Q: What does DFT (r2SCAN) give for rhombohedral AgIn3Sn2S8 (space group R3m)?
A: The a-axis lattice constant is 7.980 angstrom and the c is 18.16 angstrom.

Task: estimate the DFT (r2SCAN) result for a Sn-on-Al substitution (site 3 of 3) in monoclinic NbRu6Al5 (space group C2/m) (on 1 of 10 sublattice sites).
Answer: a-axis lattice constant 7.435 angstrom, length of lattice vector b 12.85 angstrom, c 4.296 angstrom, ⟨d_NN⟩ (dopant site, 8-fold coordination) 2.672 angstrom and lattice volume change on a per-atom basis 1.860 %

Task: estimate the DFT (r2SCAN) result for Ni substituting for Si in Ag2ZnSiO4 (space group Pc) (1 in 4).
Answer: a-axis lattice constant 5.448 angstrom, length of lattice vector b 5.492 angstrom, c 8.790 angstrom, ⟨d_NN⟩ (dopant site, 4-fold coordination) 1.822 angstrom and lattice volume change on a per-atom basis 0.780 %

Experiment gives Pt3O4 (Pm-3n) a = 5.585 Å (NaxPt3O4 type, X-ray powder diffraction). Experiment gives Pt3O4 (cubic) a density of 12.3 g/cm³.
Task: estimate the DFT (r2SCAN) result for cubic Pt3O4 (space group Pm-3n).
Answer: a-axis lattice constant 5.594 angstrom, density ρ 12.31 g/cm³, mean nearest-neighbour distance 1.978 angstrom and shortest interatomic distance 1.978 angstrom